{"formula": "moly disulfide", "sg": "P6₃/mmc, hexagonal", "case": "2H polytype, pure shear stress on the (0001) plane in the [11̄00] direction", "xc": "r2SCAN+rVV10", "d(Mo–S) of the most stretched bond at shear strain γ = 5.2% [Å]": 2.405, "d(Mo–S) of the most stretched bond at shear strain γ = 5.7% [Å]": 2.405, "d(Mo–S) of the most stretched bond at shear strain γ = 6.1% [Å]": 2.405, "d(Mo–S) of the most stretched bond at shear strain γ = 7% [Å]": 2.405}